formula, symmetry, case, theory, remark, ΔE_sub [eV]
CaZnAl, No. 12, "Au at the Zn position (Au_{Zn}), 1-in-12 replacement", DFT (PBEsol), -, -1.1
Hg2Zn2SeTe3, No. 115, "Sb at the Zn position (Sb_{Zn}), 1-in-8 replacement", r2SCAN+D3(BJ)-ATM, doubtful: it includes the strain energy of another functional's geometry, 2.4
Ti2Pd9Al, No. 123, "Ga at the Al position (Ga_{Al}), 1-in-4 replacement", DFT (PBEsol), -, 0.6
Y2PtAl6Ge4, R-3m, "Si substituting for Ge (7-fold site), 1 in 16", r2SCAN meta-GGA, -, 0.3
Mn2CoGa, F-43m, "Bi substituting for Ga, 1 in 8", r2SCAN meta-GGA, "doubtful: the run may have ended in a false, metastable or unconverged electronic or spin state", 1.9
D022 NbPd3, No. 139, "Ga at the Nb position (Ga_{Nb}), 1-in-9 replacement", DFT (PBEsol), -, 0.0
LaInPo2, No. 38, "Tl at the In position (Tl_{In}), 1-in-6 replacement", HSE06 hybrid DFT, doubtful: it includes the strain energy of another functional's geometry, 0.1
isoferroplatinum (FePt3), -, "Mg at the Fe position (Mg_{Fe}), 1-in-8 replacement", DFT (PBEsol), not the ground state, -1.8
W2N3, P63/mmc, "S substituting for N (3-fold site), 1 in 24", vdW-DF-C09, doubtful: it includes the strain energy of another functional's geometry, -1.4
chalcopyrite ZnGeP2, -, "Ir at the Ge position (Ir_{Ge}), 1-in-8 replacement", DFT (PBEsol), doubtful, 0.8
Ti3Pt, No. 223, "Au at the Ti position (Au_{Ti}), 1-in-24 replacement", MACE-MPA-0 (machine-learned potential), -, 0.3
Nb2AsP, C2, "Zr substituting for Nb (site 3 of 5), 1 in 16", PET-OMAD-S (machine-learned potential), -, -0.6
Nb3WMo2Co7, No. 160, "vanadium at the Mo position (8-fold site), 1-in-8 replacement", MACE-MPA-0 (machine-learned potential), -, -0.1
Cd4Hg2S5Se, No. 156, "Bi at the Hg position (Bi_{Hg}) (next to 1 S and 3 Se), 1-in-6 replacement", rSCAN, doubtful: it includes the strain energy of another functional's geometry, 1.0
InGa3PAs3, No. 25, "Si at the Ga position (Si_{Ga}) (next to 3 As and 1 P), 1-in-12 replacement", r2SCAN+SOC, doubtful, 1.8
Zn5STe4, Cm, "I substituting for Te (site 2 of 2), 1 in 12", HSE06 hybrid DFT, -, 1.7